r²SCAN+rVV10//rev-vdW-DF2 predicts that the reaction CH3NHCCH2* → CH2CNHCH2* + H* on Ru(0001) (remark: the same calculation in rev-vdW-DF2 missed its lab check) has an activation barrier from the adsorbed reactant of 0.68 eV. rev-vdW-DF2 predicts that the decomposition of surface-bound CH3CH2C to surface-bound CH3CHC and hydrogen adatom on Mo(110) (remark: this method missed its lab check) has an activation barrier from the adsorbed reactant of 0.40 eV. optB88-vdW//rev-vdW-DF2 predicts that the decomposition of surface-bound AlCl3 to surface-bound AlCl2 and chlorine adatom on Rh(111) (remark: the same calculation in rev-vdW-DF2 missed its lab check) has an activation barrier from the adsorbed reactant of 0.12 eV and an energy of the transition state relative to the gas-phase reactant of -2.01 eV. rev-vdW-DF2 predicts that the reaction NCCN* → CCN* + N* on Ir(211) (remark: this method missed its lab check) has an activation barrier from the adsorbed reactant of 0.55 eV.